First-principles data

DD-r²SCAN run on α-Al2O3 (R-3c), Ca atom occupying an Al lattice site next to a F atom occupying an O lattice site (Ca_Al–F_O), lowest-energy configuration for each charge state (remark: not checked against measurements) finished: relaxation volume ΔV_rel of the +1 charge state, Fermi energy at the valence band edge = 13.0 Å^3, relaxation volume for q = +1, EF at the CBM = 21.1 Å^3
harmonic transition-state theory on optB88-vdW//rev-vdW-DF2 run on MoO2Cl2* → MoO2Cl* + Cl* on Mo(321) precovered with 7.2 CH3/nm², in-plane cell area 1.11 nm² (remark: the same calculation in rev-vdW-DF2 missed its lab check on clean surfaces' barriers; the layer rearranges into a higher form than its reference, and a lower one may exist; the barrier may be too high, as the path starts above the reactants' lowest state; the search may have missed a lower arrangement of the layer; no saddle was found on the path; may be too fast, as any rise to the separated fragments isn't counted) finished: base-10 logarithm of the forward reaction rate constant in s⁻¹ at 200 °C = 7.7, base-10 logarithm of the forward reaction rate constant in s⁻¹ at 300 °C = 8.8, base-10 logarithm of the forward reaction rate constant in s⁻¹ at 400 °C = 9.6
r²SCAN molecular dynamics run on (-111) surface of monoclinic HfO2, hydroxylated with 2.3 terminal and 2.3 bridging OH groups per nm², after addition of 0.8 HCl per nm², recoil ejection of Cl from the surface, PKA: outermost Cl with 1 Cl–Hf bond to the surface, direction: outward normal, cell: 1.31 nm², temperature: 0 K (remark: not checked against measurements; it probably comes clear as an ion, and the cost of making it neutral is counted) finished: residual outward Ek of escaped Cl (est., E_recoil = 6.114 eV) = 0.09 eV
HSE06 ΔSCF run on coherent Si0.5Ge0.5/Si(001) heterostructure with Si0.5Ge0.5 strained to the substrate, Si atom (bonded to 1 H at 1.56 Å and 3 Si at 2.33 to 2.34 Å; bonded to the added H; 0.9 Å into the Si from the interface) at interstitial H (charge +1; at the interface) in a stack (remark: atoms' shifts narrowly missed their lab check; one small model of the interface; the frozen core made Si's shifts 12% too large in test molecules) finished: Si 2p CLS vs. the same atom with the defect absent = 0.85 eV